Task: estimate the r2SCAN on r2SCAN+rVV10 geometries result for a surface Mo atom (bonded to 2 O and 10 Mo, and to N of the adsorbate; 0.9 Å below the adsorbate-free surface's top heavy atom) beside adsorbed atomic N on Mo(110), with half a layer of O in threefold hollows (2×1) (coverage 0.89 per nm²).
Answer: Mo Bader charge (ground state) 0.96 e and Q_Bader of Mo (final state, incl. core-hole charge) 0.54 e